* Tc3Si (space group C2/m, no. 12): PBEsol modulus of rigidity 145 GPa, tensile modulus 376 GPa
* MgSiTe3 (space group P-1, no. 2): r2SCAN+rVV10 modulus of rigidity 12 GPa, tensile modulus 33 GPa
* monoclinic Li2ZrO3: r2SCAN modulus of rigidity 59 GPa, tensile modulus 150 GPa
* KNaCaY2ZrSb2SeCl2 (space group P4/nmm, no. 129): LDA modulus of rigidity 24 GPa, tensile modulus 62 GPa